CaCu2Si2 in I4/mmm by r2SCAN → ρλ along the c-axis 10.01 10⁻¹⁶ Ω m²
Hf2Al in I4/mcm by PBEsol → ρλ along the c-axis 8.668 10⁻¹⁶ Ω m²